crystal  symmetry  method  remark  ΔHf [eV atom⁻¹]
SnSSe  P3̄m1, trigonal  rVV10  -  -0.39
Al₂AuAgSe₄  I4̄, tetragonal  HSE06  -  -0.68
La3AuGa2  P4/mmm  r2SCAN+D3(BJ)-ATM  -  -0.69
GaAlIn₂Te₃Se  Cm, monoclinic  LDA  doubtful: it includes the strain energy of another functional's geometry  -0.30
MoZrHfN₃  P6₃mc, hexagonal  LDA  -  -1.57
Y₂C  Cmcm, orthorhombic  MACE-MPA-0 (machine-learned potential)  -  -0.28
PdHf₂N  R3m, rhombohedral  PBEsol  -  -1.17
SnCdSTe  Pmm2, orthorhombic  TPSS  -  -0.36
AgYAs  P6₃/mmc, hexagonal  HSE06  -  -0.78
CaIn2O4  P21/m  PBEsol  -  -1.97
LaNaSe₂  R3̄m, rhombohedral  LDA  -  -1.73
Nb6RhPt  Pm-3  r2SCAN  -  -0.40
InAgPdHf  F4̄3m, cubic  r2SCAN  -  -0.41
Sr₃BaI₄Br₄  Pm, monoclinic  optB88-vdW  doubtful: it includes the strain energy of another functional's geometry  -2.38
Pb₃Mg₂  R3̄m, rhombohedral  PET-OMat-S (machine-learned potential)  -  -0.01
Sn₃S₅Se  P3m1, trigonal  LDA  doubtful: it includes the strain energy of another functional's geometry  -0.23
Pb2SrS3  Immm  LDA  -  -1.18
ZnHg₅S₂Te₄  P3m1, trigonal  r2SCAN  -  -0.25
YPtPdIn  F-43m  PET-OMat-S (machine-learned potential)  -  -0.89
MgNdCo2P2  P-3m1  BEEF-vdW  -  -0.74
PbSrSe₂  P4/mmm, tetragonal  LDA  -  -1.33
YGeTe  P4/nmm, tetragonal  r2SCAN  doubtful: it includes the strain energy of another functional's geometry  -1.02
MgPd₂Sc₃  P4/mmm, tetragonal  r2SCAN+rVV10  doubtful: it includes the strain energy of another functional's geometry  -0.63
Fe₄VMg  F4̄3m, cubic  r2SCAN  doubtful  0.03
CuGaSn  F-43m  PBEsol  -  -0.05
Hf₂Ga₂O₇  C2/m, monoclinic  HSE06  -  -2.65
BaPt4In  F-43m  PBEsol  -  -0.53
Zr2TiGeO8  C222  PBEsol  -  -2.89
Ti3WAl2  P-3m1  PBEsol  -  -0.35
TaAlO₄  F4̄3m, cubic  r2SCAN+D3(BJ)-ATM  -  -3.05
InSr₃  P4/mmm, tetragonal  HSE06  doubtful: it includes the strain energy of another functional's geometry  -0.23
Pb₂CdSe₃  P3̄m1, trigonal  HSE06  -  -0.60